Simulation summary

1. Pb2ZrGeO6 [Amm2], -1.2% biaxial strain in the (100) plane: PBEsol softest optical mode frequency at q = 0 (negative if unstable) 48.43 1/cm, one-third of the trace of the high-frequency dielectric tensor 6.032, long-wavelength index of refraction (isotropic average) 2.456
2. indium vanadate [#88]: HSE06 calculated E_gap 3.13 eV